DFT results

crystal & symmetry & system & theory & result \\
\hline
TaSbO$_{5}$ & I4mm & - & PET-MAD-S 1.6+D3(BJ) (machine-learned potential) & lowest zone-centre optic mode frequency (negative when imaginary) -159.9 cm^-1 \\
diamond (C) & - & (001)-plane biaxial strain: +2% & CHGNet 0.3.0 (machine-learned potential) & lowest zone-centre optic mode frequency (negative when imaginary) 1049 cm^-1 \\
Zr$_{3}$Hf$_{2}$N$_{5}$ & R-3m & - & PET-OMAD-S (machine-learned potential) & lowest zone-centre optic mode frequency (negative when imaginary) 95.14 cm^-1 \\
Cd6S5Se & P-4m2 & - & Stillinger-Weber (force field) & lowest zone-centre optic mode frequency (negative when imaginary) 54.84 cm^-1 \\
SnGe$_{3}$ & P-3m1 & +1.6% equibiaxial strain in (0001), other strain components zero & GFN1-xTB (tight binding) & lowest zone-centre optic mode frequency (negative when imaginary) 32.10 cm^-1 \\
hexagonal Gd2O3 & P-3m1 & -1.5% uniaxial strain along [1-100] & SevenNet-0 (machine-learned potential) & lowest zone-centre optic mode frequency (negative when imaginary) 93.64 cm^-1 \\
CuCo2P2I2 & F-43m & - & MACE-MPA-0 (machine-learned potential) & lowest zone-centre optic mode frequency (negative when imaginary) -121.0 cm^-1 \\
InBa$_{2}$SbO$_{6}$ & P4/mmm & - & SevenNet-l3i5 (machine-learned potential) & lowest zone-centre optic mode frequency (negative when imaginary) 79.97 cm^-1 \\
Hf2CO & R-3m & - & SevenNet-l3i5 (machine-learned potential) & lowest zone-centre optic mode frequency (negative when imaginary) 107.4 cm^-1 \\
Sn$_{2}$Pd$_{3}$Ag$_{3}$ & P-6m2 & - & MACE-MPA-0 (machine-learned potential) & lowest zone-centre optic mode frequency (negative when imaginary) 32.38 cm^-1 \\
Sn$_{4}$Ru$_{6}$YLa & P6/mmm & - & PET-OMat-S (machine-learned potential) & lowest zone-centre optic mode frequency (negative when imaginary) -91.54 cm^-1 \\
VCa$_{2}$N$_{3}$ & C2/c & - & DFT-PBEsol & lowest zone-centre optic mode frequency (negative when imaginary) 78.88 cm^-1; average ε$_{∞}$ 7.074; polarization-averaged long-wavelength refractive index 2.660 \\